Task: estimate the r2SCAN0 result for KZnB₃O₆ (P1̄).
Answer: calculated widest gap near the Fermi level 7.306 eV and calculated gap between filled and empty levels 7.306 eV

Q: What does r2SCAN give for the (1 0 0) facet of CaAuCuGe₂ (I4̄m2) (6.3 Å thin film)?
A: The density of states within about 0.2 eV of the Fermi level is 0.355 states/eV per atom.

Q: What does HISS give for Ge₂Si₇C (Imm2)?
A: The calculated widest gap near the Fermi level is 0.754 eV and the calculated gap between filled and empty levels is 0.754 eV.

Task: estimate the HSE06 result for W substituting for Ta in KLa2TaO6 (R3) (1 in 4).
Answer: lattice constant a 6.080 Å, lattice constant c 14.38 Å, mean distance from the doped site to its 6 nearest neighbours 1.977 Å and change in volume per atom -0.611 %

Q: What does PET-OMAD-S (machine-learned potential) give for In₈Ga₄Sb₉P₃ (Fmm2)?
A: The shear modulus (Hill average) is 22.43 GPa, the Young's modulus (Hill average) is 58.34 GPa, the highest zone-centre vibration of the computed cell is 311.0 cm⁻¹, the energy of mixing from In2GaP3 and In2GaSb3 in the P-4m2 structure is 18.45 meV/atom, the Poisson's ratio (Hill average) is 0.300 and the Vickers hardness (empirical estimate) is 3.387 GPa.

Q: What does HSE06 give for a Zr-for-Sc substitution in ScIrGa₂ (P2₁/m) (1 in every 8 substituted)?
A: The density of states within about 0.4 eV of the Fermi level is 0.433 states/eV per atom.

Q: What does PBEsol give for the (1 0 0) facet of silver aluminum oxide (Pna2₁) (8.0 Å thin film)?
A: The surface energy is 1.1 J/m2.

Q: What does LDA give for neutral interstitial Cu in Ca₂Pt₇CuP₃ (I4̄m2) (26-atom supercell, referenced to the pure elements) (remark: doubtful: it includes the strain energy of another functional's geometry)?
A: The formation energy is 0.1 eV.

Q: What does r2SCAN give for the (0 0 1) facet of Y₂Ta₂C₃ (C2/m) (10.9 Å thin film)?
A: The work function is 3.9 eV.

Q: What does MGGAC give for a sheet of Ag₂CrBr₆ (R3̄) (2-layer)?
A: The net magnetic moment is 0.2 μB/atom.

Q: What does optB86b-vdW give for a neutral vacancy on the Se sublattice (site 5 of 8) in ordered Mg₀.₅Zn₀.₅Se (Cm) (32-atom supercell, referenced to the pure elements) (remark: doubtful: it includes the strain energy of another functional's geometry)?
A: The formation energy is 3.4 eV.

Task: estimate the r2SCAN+D4 result for a neutral vacancy on the Na sublattice (4-fold site) in Na₂MgAlF₇ (Imma) (44 atoms per supercell).
Answer: net spin moment of the cell 1 μB and largest spin moment on one atom 0.099 μB

Task: estimate the MACE-MPA-0+D3(BJ) (machine-learned potential) result for Ga3Al2P4Sb (C2).
Answer: volume 22 Å³/atom

Q: What does PET-OMat-S (machine-learned potential) give for a neutral vacancy on the Ag sublattice (11-fold site) in BaAg₈Te₆ (R3̄) (30-atom supercell, referenced to the pure elements)?
A: The formation energy is 0.7 eV.

Task: estimate the HSE06 result for a S-for-O substitution (next to 1 Ge and 2 Ti) in HfTiGe₂O₈ (Pmmm) (12.5% S doping).
Answer: lattice constant a 2.983 Å, lattice constant b 7.168 Å, lattice constant c 6.539 Å, mean distance from the doped site to its 3 nearest neighbours 2.310 Å and change in volume per atom 12.05 %

Q: What does r2SCAN give for the (1 0 0) facet of CeCu₂Si₂ (I4/mmm) (4.0 Å thin film)?
A: The mean distance to the nearest neighbour is 2.468 Å, the distance between the film's outermost nuclei is 2.087 Å and the shortest distance between two atoms is 2.345 Å.

Task: estimate the optB86b-vdW result for a La-for-Sr substitution in BaSrS₂O₈ (P3̄m1) (25% La doping).
Answer: calculated widest gap near the Fermi level 4.397 eV and calculated gap between filled and empty levels 0.069 eV

Q: What does r2SCAN give for a neutral P-on-Ru antisite in SrRu2SiP (I4mm) (25-atom cell)?
A: The mean outward shift of the defect site's first shell of neighbours is 0.087 Å and the largest shift of a host atom is 0.488 Å.

Task: estimate the PBEsol result for the (101̄0) facet of barium iridium trioxide (P6₃mc) (19.8 Å thin film).
Answer: density of states within about 0.2 eV of the Fermi level 0.507 states/eV per atom

Q: What does HSE06 give for a B-for-C substitution (site 2 of 2) in Y₂C₂Se (P1̄) (1 in every 12 substituted)?
A: The substitution energy is 0.4 eV.

Q: What does OFR2 give for a neutral Se vacancy (site 1 of 4) in HfSnPt2Se8 (C2/m) (24-atom cell, from the pure elements) (remark: doubtful: it includes the strain energy of another functional's geometry)?
A: The formation energy is 2.1 eV.

Q: What does HSE12s give for CrAl₃ (I4/mmm)?
A: The density of states within about 0.4 eV of the Fermi level is 0.225 states/eV per atom and the largest spin moment on one atom is 3.769 μB.

Q: What does r2SCAN give for neutral antisite Au on the Cu sublattice (site 1 of 7) in RhAuCu₁₄ (Amm2) (48-atom supercell, referenced to the pure elements)?
A: The formation energy is 0.0 eV.

Task: estimate the r2SCAN result for the (100) surface of BaI4 (P-1) (11.5 Å film).
Answer: ionization energy 6.3 eV

Q: What does PBEsol give for a Mn-for-Ti substitution (site 2 of 2) in La₄Ti₃O₁₂ (R3̄) (1 in every 6 substituted)?
A: The net spin moment of the cell is 3 μB.

Q: What does HSE06 give for AgAuC₂N₂S₂ (Cc)?
A: The calculated band gap is 3.9 eV.

Q: What does r2SCAN+rVV10 give for a P-for-Se substitution (3-fold site) in GeSb₂SeTe₃ (Pm) (1 in every 4 substituted)?
A: The lattice constant a is 7.199 Å, the lattice constant b is 4.145 Å, the lattice constant c is 13.91 Å, the mean distance from the doped site to its 3 nearest neighbours is 2.483 Å and the change in volume per atom is -2.435 %.

Task: estimate the HSE12s result for Pd₈AuSn₆ (R3̄).
Answer: calculated band gap 0.0 eV

Q: What does HSE06 give for a neutral N interstitial defect in Nb₃Mo₃CoAl (R3) (32 atoms per supercell)?
A: The density of states within about 0.4 eV of the Fermi level is 0.553 states/eV per atom, the spin polarisation near the Fermi level is 8.18 %, the net spin moment of the cell is 9.932 μB and the largest spin moment on one atom is 2.251 μB.

Task: estimate the PBEsol result for the (0 1 0) facet of Ag₂Te₂Se (C2/m) (8.2 Å thin film).
Answer: work function 5.0 eV

Task: estimate the r2SCAN+SOC result for the (1 1 0) facet of WRu₂Ga (P4/mmm) (4.2 Å thin film).
Answer: density of states within about 0.2 eV of the Fermi level 0.759 states/eV per atom

Q: What does optB88-vdW give for Al substituting for Mo (site 2 of 3) in Mo3VSe3Te5 (P3m1) (1 in 9) (remark: doubtful: it includes the strain energy of another functional's geometry)?
A: The substitution energy is 1.5 eV.